First-principles data

HSE06 at r²SCAN's lattice predicts that Al$_\text{Si}$ in 4H-SiC [#186] (4H polytype, charge state -1, C_3v symmetry) has a mean separation of the defect's aluminum atom from 4 neighbouring carbon atoms of 1.977 angstrom.